{"formula": "In6La5Sr", "sg": "Immm, No. 71", "xc": "isotropic Eliashberg theory in r2SCAN", "superconducting critical temperature Tc (isotropic Migdal–Eliashberg, r2SCAN, with any spin–orbit coupling correction) [K]": 0.2}
{"formula": "La2ON", "sg": "R-3m, No. 166", "case": "wavelength: 633, thickness: 10", "xc": "PBEsol", "a* value": 34, "CIELAB b*": -21, "C*": 40, "solar absorptance αs (flat surface) [%]": 41, "light transmittance τv of a layer of thickness 10 nm under daylight illumination [%]": 92, "photon-energy span of the hyperbolic band [eV]": 0.00}
{"formula": "MgSr2RaSi2O8", "sg": "P-3m1, No. 164", "xc": "r2SCAN", "shear modulus G [GPa]": 68, "Young's modulus E [GPa]": 170}
{"formula": "Zr4MgO9", "sg": "P4/n, No. 85", "xc": "HSE06", "formation energy from the elements [eV per atom]": -3.3}
{"formula": "Bi2Te3", "sg": "C2/m", "xc": "r2SCAN+rVV10", "formation energy from the elements [eV per atom]": -0.2, "observed": "Bi2Te3 (R-3m): formation enthalpy = -77.4 kJ/mol (298 K)"}
{"formula": "Sc2CoCuSn2", "sg": "Pmc21", "xc": "r2SCAN+rVV10", "crystal density [g/cc]": 6.70, "energy above the convex hull of competing phases [meV atom⁻¹]": 68, "E_coh per atom [eV per atom]": 4.58, "density of states at the Fermi energy [per eV per atom]": 0.27}
{"formula": "Bi4Te3Se3", "sg": "R3m", "xc": "r2SCAN+rVV10", "shear modulus G [GPa]": 19, "Young's modulus E [GPa]": 48}
{"formula": "MoGdO4Cl", "sg": "C2/m, No. 12", "xc": "HSE06", "remark": "without scattering by spins", "phonon thermal conductivity along a at 300 K from the BTE with HSE06 force constants [W/m-K]": 1.87, "lattice thermal conductivity κb at 300 K from HSE06 BTE calculations [W/m-K]": 1.74, "lattice thermal conductivity along the c axis at 300 K (BTE, HSE06) [W/m-K]": 1.98, "directionally averaged lattice thermal conductivity κL of the isotopically pure crystal at 300 K from the HSE06 phonon BTE [W/m-K]": 1.91, "HSE06 BTE lattice thermal conductivity κL in the best-conducting direction at 300 K [W/m-K]": 2.20}
{"formula": "In3Ir2Li3", "sg": "R3m, No. 160", "xc": "r2SCAN", "formation energy from the elements [eV per atom]": -0.4}
{"formula": "Ni3Y4Li", "sg": "I4/mmm, No. 139", "xc": "r2SCAN", "formation energy from the elements [eV per atom]": -0.2}
{"formula": "BiSr2O4(0 1 1) surface", "sg": "Pbam, No. 55", "xc": "r2SCAN", "work function Φ [eV]": 3.6}
{"formula": "V13SrO18", "sg": "P1, No. 1", "xc": "r2SCAN+U", "maximum local magnetic moment [Bohr magnetons]": 1.90, "saturation magnetization [T]": 0.00, "E(lowest non-FM order) − E(FM) [meV per magnetic atom]": -136}
{"formula": "FeO", "sg": "C2/c", "case": "gap: HSE06, wavelength: 496, thickness: 200", "xc": "r2SCAN+U with independent particles and HSE06's gap, where absorption reaches 1 per μm", "remark": "1.16 eV above the gap", "photon energy at which the absorption coefficient reaches 1 μm⁻¹ [eV]": 3.41}
{"formula": "PtSnTe", "sg": "Pca21", "xc": "r2SCAN", "total magnetic moment per atom [μB/atom]": 0.0}
{"formula": "Cd2HgO3", "sg": "R-3m, No. 166", "xc": "r2SCAN", "lattice thermal conductivity along the most conductive direction at 300 K (BTE, r2SCAN) [W/m-K]": 6.96}
{"formula": "GaNi3Ta2(11-22) surface", "sg": "P63/mmc, No. 194", "xc": "r2SCAN", "work function Φ [eV]": 4.5}